Computed values

At the harmonic transition-state theory on rev-vdW-DF2 level, H transfer to the surface (SiH₄* → SiH₃* + H*) on the Si-terminated NiSi₂(111) slab with a preadsorbed Ni layer of 13.0 atoms nm⁻² (A = 1.15 nm²) (remark: this method missed its lab check on clean surfaces' barriers) shows a log10(k_f/s⁻¹) at 200 °C of 12.2, a log10(k_f/s⁻¹) at 300 °C of 12.4, a log10(k_f/s⁻¹) at 400 °C of 12.5, a base-10 logarithm of the per-site reverse rate constant in s⁻¹ at 300 °C and unit coverages of 8.9 and a log10 of the reactive sticking coefficient at 300 °C of 0.0.
According to DFT-r2SCAN, an O atom (bonded to 2 Ga and 2 Zn; 3.53 Å from the defect) at an O vacancy holding one H (charge -1; as H on metal; the missing O was bonded to 1 Ga and 3 Zn; nearest metals Zn at 1.3 Å, Ga at 1.7 Å, Zn at 2.0 Å, Zn at 2.1 Å and Zn at 3.2 Å) in amorphous Ga-Zn oxide (Ga:Zn = 1:2) (remark: not checked against measurements; a learned potential made the glass; it may ionize in a larger cell; metals trap two of the electrons, and in HSE06 such forms are almost never as stable as charge +1; without the cell's charged background, about 0.2 eV higher per unit of positive charge; with the core hole its sign may differ) has an initial-state ΔBE(O 1s) vs. the O mean in the defect-free film of -0.05 eV and an initial-state oxygen 1s core-electron binding energy minus that of the same atom without the defect of -0.07 eV.
At the RPBE level, Co (P63/mmc) (in shear on (10-10) along [-12-10], other stresses relaxed) shows a Cauchy shear stress τ under 1.4% shear deformation of 1.19 GPa, a Cauchy shear stress τ under 3.5% shear deformation of 2.89 GPa, a Cauchy shear stress τ under 7% shear deformation of 5.22 GPa, a Cauchy shear stress τ under 8.8% shear deformation of 5.99 GPa, a Cauchy shear stress τ under 10.5% shear deformation of 6.39 GPa and a Cauchy shear stress τ under 12.2% shear deformation of 6.27 GPa.
According to rev-vdW-DF2, an ordered monolayer of the thiol C11H25NS (R-SH → RS* + ½ H2, R = 11-aminoundecyl) on adsorbate-free Rh(111) surface (4.02 molecules/nm², 1 per cell) (remark: this kind of calculation missed its lab check; such changes were mostly too negative) has a work function change upon coating of -2.55 eV.